Relaxed structures from a DFT study of Al on Zr's site next to F on O's site in ZrO2 (P21/c); on the O site with 3 Zr at a mean 2.09 Å

They can include metastable forms, forms that only their symmetry keeps from distorting, and reference structures, such as a clean host or a free molecule. Many lattices were held, and may come from another functional. Learned potentials proposed many of the starting structures, and made any amorphous part.

A supercell with the defect (1 Al, 1 F, 95 O and 47 Zr atoms, charge +1, net moment 1 μB), relaxed in HSE06:
144
Lattice="-4.2917 -10.4497 -5.2508 4.2917 -10.4497 5.2508 -11.1685 5.2249 5.2802" pbc="T T T"
Zr -3.358 -10.209 -3.703
O -4.937 -9.09 -2.788
O -4.504 -11.804 -2.47
O -4.506 -6.544 -2.476
O -2.619 -14.784 -1.834
O -7.758 -9.545 -1.841
O -2.61 -9.534 -1.82
O -2.608 -4.273 -1.848
Zr -6.061 -10.669 -1.51
Zr -6.08 -5.452 -1.497
Zr -3.802 -13.289 -1.076
Zr -8.97 -8.063 -1.086
Zr -3.81 -8.046 -1.09
O -2.094 -17.399 -0.785
O -7.256 -12.152 -0.778
O -2.097 -12.165 -0.781
O -12.407 -6.927 -0.77
O -7.263 -6.942 -0.772
O -2.113 -6.906 -0.778
O -5.374 -14.409 -0.111
O -0.215 -14.443 -0.118
O -10.541 -9.172 -0.105
O -5.37 -9.177 -0.128
O -0.228 -9.166 -0.128
O -10.541 -3.954 -0.105
O -5.371 -3.953 -0.128
O -0.25 -3.923 -0.132
O -4.925 -11.719 0.146
O -10.077 -6.494 0.144
O -4.937 -6.491 0.153
O -3.038 -13.968 0.803
O -8.2 -8.745 0.799
O -3.042 -8.725 0.8
O -13.402 -3.48 0.816
O -8.197 -3.514 0.801
O -3.042 -3.492 0.758
Zr -1.394 -18.037 1.133
Zr -6.497 -12.833 1.116
Zr -1.337 -12.835 1.105
Zr -11.643 -7.611 1.124
Zr -6.499 -7.616 1.125
Zr -1.33 -7.61 1.105
Zr -11.651 -2.381 1.119
Zr -6.5 -2.382 1.118
Zr -1.358 -2.444 1.184
Zr 0.905 -15.464 1.525
Zr -4.267 -15.446 1.531
Zr -9.401 -10.228 1.547
Zr -4.241 -10.222 1.535
Zr 0.918 -10.215 1.523
Zr -9.401 -5 1.543
Zr -4.242 -5.01 1.549
Zr 0.915 -4.999 1.518
Zr -4.243 0.213 1.531
O -2.522 -11.343 1.842
O -2.533 -6.12 1.849
O -7.69 -0.892 1.841
O -2.534 -0.925 1.83
O -2.549 -16.584 1.856
O -7.694 -11.35 1.856
O -12.831 -6.11 1.878
O -7.693 -6.128 1.86
O -5.812 -14.33 2.511
O -0.666 -14.329 2.517
O -10.969 -9.105 2.525
O -5.807 -9.105 2.513
O -0.625 -9.117 2.51
O -10.969 -3.871 2.52
O -5.802 -3.88 2.503
O -0.663 -3.886 2.512
O -5.802 1.342 2.512
O -5.359 -17.015 2.761
O -10.513 -11.801 2.772
O -5.357 -11.789 2.769
O -0.184 -11.801 2.762
O -10.507 -6.564 2.778
O -5.36 -6.557 2.787
O -0.198 -6.576 2.751
O -10.525 -1.322 2.768
O -5.357 -1.338 2.753
O -8.61 -14.75 3.404
O -3.486 -14.778 3.425
O -8.633 -9.547 3.439
O -3.473 -9.546 3.425
O 1.77 -9.539 3.39
O -8.633 -4.316 3.428
O -3.456 -4.307 3.407
O -8.632 0.914 3.425
Zr -6.916 -15.899 3.743
Zr -12.07 -10.682 3.748
Zr -6.93 -10.676 3.748
Zr -1.772 -10.669 3.737
Zr -1.762 -5.47 3.745
Zr -6.923 -0.207 3.731
Zr -12.065 -5.442 3.765
Zr -6.934 -5.444 3.754
Zr -12.078 -0.204 3.758
Zr 0.414 -13.31 4.132
Zr 0.52 -8.102 4.136
Zr -9.83 2.42 4.131
Zr -9.831 -13.33 4.163
Zr -4.679 -13.283 4.165
Zr -9.824 -8.059 4.18
Zr -4.686 -8.067 4.175
Zr -9.833 -2.824 4.162
Zr -4.673 -2.834 4.155
O -8.134 -12.176 4.477
O -2.958 -12.166 4.471
F 2.27 -12.13 4.45
O -8.129 -6.924 4.505
O -2.977 -6.93 4.481
O -8.124 -1.698 4.46
O -11.322 -14.821 4.972
O -6.242 -9.186 5.146
O -1.075 -9.193 5.131
O -6.233 -3.954 5.127
O -10.959 -11.803 5.417
O -5.798 -11.725 5.395
O -0.611 -11.736 5.374
O -10.938 -6.494 5.41
O -5.799 -6.506 5.446
O -0.631 -6.501 5.385
O -5.787 -1.259 5.38
O -10.943 -1.249 5.397
O -10.803 3.836 5.576
O 1.251 -8.75 6.036
O -3.9 -8.745 6.048
O -9.066 -3.492 6.043
O -3.906 -3.519 6.04
O -9.077 -8.715 6.084
O -9.096 1.754 6.062
Zr -7.357 -2.365 6.34
Zr -7.385 -7.579 6.42
Zr -2.192 -7.62 6.359
Zr -5.111 -10.219 6.784
Zr -5.096 -5.006 6.793
O -8.558 -11.334 7.115
O -8.522 -6.053 7.144
O -3.413 -6.146 7.112
O -8.547 -0.877 7.096
O -6.71 -3.863 7.727
O -6.658 -9.065 7.768
O -6.323 -6.452 8.159
Al -7.745 -5.144 8.609
